orthorhombic Rb2SiSb2 (space group #72), +0.5% biaxial strain in the (010) plane; GGA-PBEsol; theoretical energy band gap 0.56 eV
tetragonal Sm2CrMoO8 (space group #119), +3% uniaxial strain along [001]; HSE (remark: doubtful: the run may have ended in a false, metastable or unconverged electronic or spin state); density of states within about 0.4 eV of the Fermi energy 0.390 states/eV per atom; spin polarisation near the Fermi level 98.80 %; largest local magnetic moment (spin contribution) 5.412 Bohr magnetons
rhombohedral Sn2Si5C4Ge3 (space group #160), at 1 GPa; GGA-PBEsol; V/N 16.0 A^3/atom
monoclinic Ag5Cu3 (space group #10); EAM (force field); lowest optical phonon frequency at Γ (imaginary shown as negative) 55.45 1/cm